First-principles data

one additional Mo atom in an amorphous borosilicate network with four B atoms per 15 Si atoms (q = 0, mean over supercells) was studied in HSE06 on r2SCAN geometries (remark: not checked against measurements; the glass is a bond-switching model), where its migration barrier over 10 Å from the lowest-energy site equals 1.84 eV.

Within HSE06 on r2SCAN geometries, interstitial Mo in amorphous InGaZnO4 (q = +5, mean over supercells) (remark: not checked against measurements; a learned potential made the glass; charge or spin leaves the guest in some cells; an electronic state is unsure; a saddle is unconfirmed; a lower path may be missing) is found to have a migration barrier over 10 Å from the lowest-energy site of 6.88 eV.

a single Li impurity atom in densified SiO2 glass (q = 0, mean over supercells) was studied in PBEsol on r2SCAN geometries (remark: not checked against measurements; the glass is a bond-switching model; charge or spin leaves the guest in some cells), where its migration barrier over 10 Å from the lowest-energy site equals 0.84 eV.

In_i in a-C:H with 36 at.% H (q = +1, mean over supercells) was studied in PBEsol on r2SCAN geometries (remark: not checked against measurements; the glass is a bond-switching model), where its migration barrier over 10 Å from the lowest-energy site equals 1.48 eV.

Within DD-PBE0 on r2SCAN geometries, an extra indium atom in a bond-switched, ordinary-density glassy SiO2 model (q = +1, mean over supercells) (remark: not checked against measurements; the glass is a bond-switching model) is found to have a migration barrier over 10 Å from the lowest-energy site of 1.12 eV.

Within DD-PBE0 on r2SCAN geometries, an extra Ga atom in amorphous SiO2 (charge +1, mean over cells) (remark: the same calculation in r2SCAN missed its lab check; a learned potential made the glass) is found to have a migration barrier over 10 Å from the lowest-energy site of 0.56 eV.

one additional Na atom in an sp²-bonded amorphous BN network (q = +1, mean over supercells) was studied in HSE06 on r2SCAN geometries (remark: not checked against measurements; the glass is a bond-switching model), where its migration barrier over 10 Å from the lowest-energy site equals 1.57 eV.

an extra Mo atom in organosilicate glass (SiCOH) with CH2 as a quarter of its bridges (q = 0, mean over supercells) was studied in DD-PBE0 on r2SCAN geometries (remark: not checked against measurements; the glass is a bond-switching model; an electronic state is unsure; a lower path may be missing), where its migration barrier over 10 Å from the lowest-energy site equals 3.28 eV.

interstitial Cu in amorphous Al3O3N (q = +1, mean over supercells) was studied in r2SCAN+rVV10 on r2SCAN geometries (remark: not checked against measurements; a learned potential made the glass), where its migration barrier over 10 Å from the lowest-energy site equals 2.54 eV.

interstitial Cu in amorphous Si2N2O (q = 0, mean over supercells) was studied in HSE06 on r2SCAN geometries (remark: not checked against measurements; a learned potential made the glass; charge or spin leaves the guest in some cells; the guest binds to a flaw of the glass in some cells), where its migration barrier over 10 Å from the lowest-energy site equals 1.83 eV.

Within PBEsol on r2SCAN geometries, one excess Al atom in hydrogenated a-Si with 10% H (q = +1, mean over supercells) (remark: not checked against measurements; a learned potential made the glass; a saddle is unconfirmed) is found to have a migration barrier over 10 Å from the lowest-energy site of 1.89 eV.

Within PBEsol on r2SCAN geometries, an extra Tl atom in hydrogenated amorphous silicon carbonitride (SiCN:H) with 39% H (charge +1, mean over cells) (remark: not checked against measurements; the glass is a bond-switching model) is found to have a migration barrier over 10 Å from the lowest-energy site of 1.01 eV.

Within r2SCAN+rVV10 on r2SCAN geometries, an extra Al atom in amorphous LaAlO3 (charge +3, mean over cells) (remark: not checked against measurements; a learned potential made the glass; a lower path may be missing) is found to have a migration barrier over 10 Å from the lowest-energy site of 3.71 eV.

Within PBEsol on r2SCAN geometries, an extra In atom in amorphous fluorosilicate glass (SiOF) with 7% F (q = +1, mean over supercells) (remark: not checked against measurements; the glass is a bond-switching model) is found to have a migration barrier over 10 Å from the lowest-energy site of 0.94 eV.

an extra Cs atom in organosilicate glass (SiCOH) with CH2 as a quarter of its bridges (charge +1, mean over cells) was studied in HSE06 on r2SCAN geometries (remark: not checked against measurements; the glass is a bond-switching model; a lower path may be missing), where its migration barrier over 10 Å from the lowest-energy site equals 1.55 eV.

interstitial K in amorphous ZrO2 (q = +1, mean over supercells) was studied in HSE06 on r2SCAN geometries (remark: not checked against measurements; a learned potential made the glass; a lower path may be missing), where its migration barrier over 10 Å from the lowest-energy site equals 3.63 eV.

Within r2SCAN+rVV10 on r2SCAN geometries, interstitial Mo in amorphous SiO2 (q = 0, mean over supercells) (remark: not checked against measurements; a learned potential made the glass; an electronic state is unsure; charge or spin leaves the guest in some cells) is found to have a migration barrier over 10 Å from the lowest-energy site of 2.18 eV.

Within r2SCAN+rVV10 on r2SCAN geometries, interstitial Ru in amorphous AlN (q = +1, mean over supercells) (remark: not checked against measurements; a learned potential made the glass) is found to have a migration barrier over 10 Å from the lowest-energy site of 3.30 eV.

Within PBEsol on r2SCAN geometries, an additional Al atom in BPSG containing three B and two P atoms for every 14 Si atoms (q = 0, mean over supercells) (remark: not checked against measurements; the glass is a bond-switching model; charge or spin leaves the guest in some cells; a saddle is unconfirmed; a lower path may be missing) is found to have a migration barrier over 10 Å from the lowest-energy site of 4.59 eV.

interstitial Ag in amorphous Na2Si2O5 (q = 0, mean over supercells) was studied in DD-PBE0 on r2SCAN geometries (remark: not checked against measurements; a learned potential made the glass), where its migration barrier over 10 Å from the lowest-energy site equals 1.29 eV.

interstitial Rh in amorphous InGaZnO4 (q = +2, mean over supercells) was studied in DFT (r2SCAN) (remark: not checked against measurements; a learned potential made the glass; charge or spin leaves the guest in some cells; a lower path may be missing), where its migration barrier over 10 Å from the lowest-energy site equals 3.02 eV.

Within r2SCAN+rVV10 on r2SCAN geometries, an extra La atom in amorphous La2O3 (charge +3, mean over cells) (remark: not checked against measurements; a learned potential made the glass; a saddle is unconfirmed; may be too low, as a lower state was found; a lower path may be missing) is found to have a migration barrier over 10 Å from the lowest-energy site of 5.68 eV.

Within DFT (r2SCAN), an extra Mg atom in amorphous fluorosilicate glass (SiOF) with 7% F (q = +2, mean over supercells) (remark: not checked against measurements; the glass is a bond-switching model) is found to have a migration barrier over 10 Å from the lowest-energy site of 1.23 eV.

Within PBEsol on r2SCAN geometries, interstitial Ru in amorphous InGaZnO4 (q = +4, mean over supercells) (remark: not checked against measurements; a learned potential made the glass; an electronic state is unsure; a lower path may be missing) is found to have a migration barrier over 10 Å from the lowest-energy site of 4.27 eV.